Computed values

crystal & symmetry & functional & result \\
\hline
Os$_4$BaCsP$_4$ & #123 & r²SCAN & mean atomic volume 22 Å³ per atom \\
Ti4Cd9Ga3 & P4/mmm & r²SCAN+rVV10 & E$_f$ -0.2 eV atom⁻¹ \\
tin(II) chloride fluoride (SnClF) & #39 & r²SCAN & volumetric mass density 4.28 g/cm^3; decomposition energy (negative if stable) 22 meV per atom; cohesive energy per atom 3.59 eV atom⁻¹ \\
RuFeP$_8$ & #5 & r²SCAN & largest principal effective mass of holes 1.837 m_0; energy separation to the next band at the valence band maximum 0.71 eV; N$_v$*K* (electrons) 1.6 \\
aluminum arsenate (AlAsO$_4$) & #109 & GGA-PBE & electron effective mass 0.30 m_0 \\
Tl3O2 & P-3m1 & r²SCAN+rVV10 & E$_f$ -0.6 eV atom⁻¹ \\
Cd$_2$LiAsI$_2$ & #119 & perturbation theory for the dielectric response (r²SCAN) & high-frequency dielectric constant ε$_∞$ used in the polaron model 5.48 \\
Zn$_3$NaK$_2$P$_3$ & #189 & rev-vdW-DF2 & E$_f$ -0.5 eV atom⁻¹ \\